Computed values

ordered Mg0.25Cd0.5Zn0.25Te (I-4, No. 82), Bi_{Te}, 25% Bi; SCAN; calculated largest spacing between adjacent energy levels near the Fermi level: 0.877 eV; calculated E_LUMO − E_HOMO: 0.000 eV
MoNbSSe3 (P3m1, No. 156), I_{Se} (site 1 of 3), 1 in 12; revTPSS; density of electronic states g(E) within roughly 0.4 eV on either side of the Fermi level: 0.349 states/eV per atom
α-Al2O3 (R-3c, No. 167), vanadium-on-aluminum substitution, 1 in 16; GGA-PBE; M_tot per cell: 1.999 μ_B; highest spin magnetic moment among all atomic sites: 1.815 μ_B
Ga2NP (P3m1, No. 156), S_{N}, under -2% of biaxial strain in the (0001) plane, 25% S; WC; density of electronic states g(E) within roughly 0.4 eV on either side of the Fermi level: 0.137 states/eV per atom
alpha-cristobalite GeO2 (P41212), (001) surface, 5.5 Å film; PW91; electron affinity (EA): 6.2 eV
ordered In0.5Ga0.5Se0.5Te0.5 (R3m, No. 160); PBE+D3 (remark: doubtful: it includes the strain energy of another functional's geometry); E_f: -0.5 eV per atom
WAlN2 (tungsten aluminum nitride) (Cm, No. 8); r2SCAN+rVV10; density of electronic states g(E) within roughly 0.4 eV on either side of the Fermi level: 0.185 states/eV per atom
GaSb (gallium antimonide), (110) surface plane, 17.6 Å film; HSE03; electron affinity (EA): 3.9 eV; vs lab value: electron affinity = 4.06 eV (single crystal, (110) face, photoelectric threshold minus gap)
1T-HfSe2 (P-3m1, No. 164); HSE; calculated electronic band gap: 0.9 eV; vs lab value: band gap = 1.13 eV (CdI2 type, indirect, optical absorption)
SnGeSi (C2/m), (110) surface, 7.9 Å film, hydrogen-capped; HSE; calculated electronic band gap: 2.3 eV
beta-PtI2 (010) surface, 8.5 Å film; GGA-PBE (remark: doubtful: it includes the strain energy of another functional's geometry); γ_surf: 0.3 J/m2
MoReS2Te2 (Imm2), neutral Te interstitial, 24-atom cell; TPSS; density of electronic states g(E) within roughly 0.4 eV on either side of the Fermi level: 0.330 states/eV per atom
ordered Ta0.5Nb0.5C (P4/mmm, No. 123), B_{C} (next to 4 Nb and 2 Ta), 1 in 16; vdW-DF; density of electronic states g(E) within roughly 0.4 eV on either side of the Fermi level: 0.347 states/eV per atom
ordered ScSbSe1.5Te1.5 (Pm, No. 6); GGA-PBE; mean interatomic distance between scandium and its 6 nearest neighbouring atoms: 2.869 Å
GaAl2N3 (gallium aluminum nitride) (P3m1, No. 156); GGA-PBEsol; unit-cell parameter a: 3.124 Å; c lattice constant: 7.653 Å
InAl2As3 (indium aluminum arsenide) (P3m1, No. 156), (11-20) surface plane, 8.2 Å film; r²SCAN; γ_surf: 0.7 J/m2